First-principles data

antiparallel bilayer of H-WTe2 on HfS2 sliding from AbC AcA to AbC BaB stacking, sites lettered from the bottom, anions in capitals, strained to a common lattice | r2SCAN+rVV10 (remark: not checked against measurements; rough, as the gap is nearly or fully closed) | peak interlayer shear stress (out of AbC AcA stacking): 502 MPa
a bilayer of SnSSe (Se-Sn-S from the bottom) on GaSe sliding from AbbA BaC to AbbA CbA stacking, sites lettered from the bottom, anions in capitals, strained to a common lattice | DFT (LDA) (remark: not checked against measurements) | peak interlayer shear stress (out of AbbA CbA stacking): 367 MPa
antiparallel-stacked SnS2 bilayer (interlayer sliding, AbC AcB → AbC BaC), under a vertical pressure of 4 GPa, sites lettered from the bottom, anions in capitals | optB86b-vdW (remark: not checked against measurements) | interlayer shear strength: 1154 MPa
parallel bilayer van der Waals heterostructure of CdCl2 on ZrSe2 undergoing interlayer sliding from AbC AbC to AbC BcA, sites lettered from the bottom, anions in capitals, strained to a common lattice | DFT (LDA) (remark: not checked against measurements) | interlayer shear strength τ_s out of AbC AbC stacking: 352 MPa